Calculated properties

[r2SCAN on HSE06 geometries] 4H-SiC [P6₃mc], complex of a vanadium dopant on a Si site and a Mg dopant on a Si site, 4H polytype, charge state -2, S = 1/2, both on quasi-cubic Si sites, approximately C1 symmetry: total spin population on the C atoms = -0.07 electrons, total spin population on the Mg atoms = 0.00 electrons, total spin population on the Si atoms = 0.08 electrons, total spin population on the V atoms = 1.00 electrons
[HSE06] cubic diamond (C), In_C, q = +1, S = 1, approx. C3v: total spin population on the C atoms = 1.85 electrons, total spin population on the In atoms = 0.15 electrons